First-principles data

Ga2NSb in Pmc21 / r²SCAN (remark: without LO-TO splitting) / highest phonon wavenumber at q = 0 (without LO–TO splitting) 563 cm-1
orthorhombic ordered SnS$_{1.5}$Se$_{0.5}$ in #44 / optB88-vdW / calculated band gap E$_g$ 0.7 eV
wurtzite CdSe in #186, (10$\bar{1}$0) in-plane biaxial strain of -1% / Stillinger-Weber (force field) (remark: without LO-TO splitting) / highest phonon wavenumber at q = 0 (without LO–TO splitting) 263 cm-1
spinel MgV$_2$O$_4$, uniaxial [001] strain of +1.6%, laterally clamped / r²SCAN (remark: not the ground state; doubtful: the result may have an error that comes from the set-up or the analysis) / lowest zone-center optical phonon frequency (negative if imaginary) -1396 cm-1
monoclinic ordered Sn$_{0.125}$Si$_{0.875}$ in #8, (001) in-plane biaxial strain of +0.8% / SCAN / calculated min. direct gap 0.763 eV
cubic NaSrSb in #216 / PBEsol / polycrystalline shear modulus in the Voigt-Reuss-Hill approximation 13.82 GPa / VRH Young's modulus 35.23 GPa / C11 46.92 GPa / C12 15.71 GPa / C44 12.74 GPa
monoclinic In$_2$TeS$_4$ in #12 / LDA / V/N 24 Å^3/atom
cubic Be$_3$ZnSe$_4$ in #215, pressure: 10 GPa / GFN1-xTB (tight binding) (remark: without LO-TO splitting) / highest phonon wavenumber at q = 0 (without LO–TO splitting) 629 cm-1
TiSn2O6 in P-31m / vdW-DF3-opt1 / V/N 11 Å^3/atom
tetragonal LiAgAl$_2$S$_4$ in #82 / HSE06 / mass density 2.992 g cm⁻³ / mean nearest-neighbor separation 2.322 Å / lattice constant a 5.659 Å / c 10.29 Å / S-site bond length averaged over the 4 nearest neighbours 2.386 Å
cubic LaPdSb in #216 / TASK / hole conductivity effective mass (directional harmonic mean) 0.160 m₀
Y2Ni3P4 in P-4m2 / PET-OMat-S (machine-learned potential) / compression modulus 131 GPa